compound & system & theory & remark & shift of the electron barrier (positive if the effective work function rises) [eV] \\
\hline
substitutional Ti on the Hf site in the TiN(111)/orthorhombic Hf0.5Zr0.5O2/TiN(111) stack with 5.6 extra O atoms per nm² & 3.0 Å from the electrode's outer plane at interface 1, in the orthorhombic Hf0.5Zr0.5O2, at a site bonded to 7 O, 6.3×10¹³ per cm² & LAK & one site in one model; the oxide holds a little charge at the Fermi level; only its sign was checked against measurements & 0.10 \\
H substituting for O in amorphous Al2O3 sandwiched between Ru(0001) electrodes & 1.1 Å from the electrode's outer plane at interface 1, at a site bonded to 2 Al + 1 Ru, 10.5×10¹³ per cm² & DFT-HSE06 & one site in one model; the defect moves or rebonds away from this site; run without spin; only its sign was checked against measurements & -0.52 \\
interstitial F in a metal/insulator/metal stack of amorphous SiO2 between W(110) electrodes, with 1.8 more O per nm² & 1.6 Å from the electrode's outer plane at interface 1, 8.8×10¹³ per cm² & DFT-HSE06 & one site in one model; only its sign was checked against measurements & 0.07 \\
interstitial O in a stack of amorphous HfO2 between TaN(001) electrodes with 4.8 more O per nm² & 3.2 Å inside the electrode from interface 1, 8.0×10¹³ per cm² & LAK & one site in one model; includes a wider rearrangement of the stack; only its sign was checked against measurements & 0.03 \\
a Ti vacancy in a stack of monoclinic HfO2(010) between TiN(001) electrodes & in the electrode's outer plane at interface 1, at a site bonded to 5 N + 1 O, 9.4×10¹³ per cm² & LAK & one site in one model; only its sign was checked against measurements & 0.43 \\
La on Ru's site in a stack of amorphous HfO2 between Ru(0001) electrodes & 1.0 Å from the electrode's outer plane at interface 1, at a site bonded to 1 Hf + 9 Ru, 10.5×10¹³ per cm² & LAK & one site in one model; the defect moves or rebonds away from this site; only its sign was checked against measurements & -0.05 \\
F substituting for O in a stack of amorphous SiO2 sandwiched between TaN(001) electrodes, with 4.0 nm⁻² of excess O & 2.5 Å from the electrode's outer plane at interface 1, at a site bonded to 1 Si + 1 Ta, 8.0×10¹³ per cm² & DFT-r2SCAN & one site in one model; only its sign was checked against measurements & -0.32 \\
Ti vacancy in a stack of monoclinic HfO2(001) between Ti3AlC(001) electrodes & 4.1 Å inside the electrode from interface 1, at a site bonded to 4 Al + 2 C, 7.5×10¹³ per cm² & DFT-PBEsol & one site in one model; the oxide holds a little charge at the Fermi level; only its sign was checked against measurements & 0.01 \\
Y_Si in the Ru(0001)/a-SiO2/Ru(0001) stack with 1.1 excess O per nm² & 2.6 Å from the electrode's outer plane at interface 1, at a site bonded to 4 O, 10.5×10¹³ per cm² & DFT-HSE06 & one site in one model; another form of the defect shifts it differently; run without spin; only its sign was checked against measurements & 0.64 \\
N interstitial in a stack of amorphous Al2O3 between two TaN(001) electrodes with 4.8 more O per nm² & in the electrode's outer plane at interface 1, 8.0×10¹³ per cm² & LAK & one site in one model; another form of the defect shifts it differently; only its sign was checked against measurements & 0.18 \\
interstitial H in a Pt(111)/m-HfO2(010)/Pt(111) stack & 3.8 Å inside the electrode from interface 1, 9.4×10¹³ per cm² & LAK & one site in one model; only metastable here; run without spin; only its sign was checked against measurements & 0.02 \\
N vacancy in a TiN(001)-electrode stack of amorphous ZrO2 holding 5.2 more O per nm² & 4.3 Å inside the electrode from interface 1, at a site bonded to 6 Ti, 8.6×10¹³ per cm² & DFT-HSE06 & one site in one model; only its sign was checked against measurements & 0.03 \\
N substituting for O in amorphous SiO2 sandwiched between Pt(111) electrodes & 1.3 Å from the electrode's outer plane at interface 1, at a site bonded to 2 Pt + 1 Si, 9.9×10¹³ per cm² & DFT-PBEsol & one site in one model; only its sign was checked against measurements & -0.13 \\
Si_Al in the Mo(110)/a-Al2O3/Mo(110) stack with 6.2 excess O per nm² & 2.9 Å from the electrode's outer plane at interface 1, at a site bonded to 5 O, 8.9×10¹³ per cm² & LAK & one site in one model; includes another atom's leaving its site; includes a wider rearrangement of the stack; only its sign was checked against measurements & -0.30 \\
an O vacancy in a stack of orthorhombic Hf0.5Zr0.5O2 between W(001) electrodes & 4.0 Å from the electrode's outer plane at interface 2, in the orthorhombic Hf0.5Zr0.5O2, at a site bonded to 1 Hf + 2 Zr, 7.5×10¹³ per cm² & DFT-HSE06 & one site in one model; only its sign was checked against measurements & -0.02 \\
single missing O atom in a stack of amorphous ZrO2 between two Pt(111) electrodes & 3.9 Å from the electrode's outer plane at interface 1, in the amorphous ZrO2, at a site bonded to 3 Zr, 9.9×10¹³ per cm² & DFT-r2SCAN & one site in one model; includes another atom's leaving its site; includes a wider rearrangement of the stack; only its sign was checked against measurements & -0.54 \\
interstitial H in a stack of amorphous HfO2 between W(110) electrodes with 6.2 more O per nm² & 3.8 Å inside the electrode from interface 1, 8.8×10¹³ per cm² & DFT-PBEsol & one site in one model; only its sign was checked against measurements & 0.00 \\
O_i in an m-HfO2(001) stack with TaC(001) electrodes on both sides & 2.1 Å from the electrode's outer plane at interface 2, 7.5×10¹³ per cm² & DFT-HSE06 & one site in one model; only its sign was checked against measurements & 0.16 \\
F on O's site in a stack of amorphous Al2O3 between W(110) electrodes & 1.9 Å from the electrode's outer plane at interface 1, at a site bonded to 1 Al + 3 W, 8.8×10¹³ per cm² & LAK & one site in one model; only its sign was checked against measurements & -0.14 \\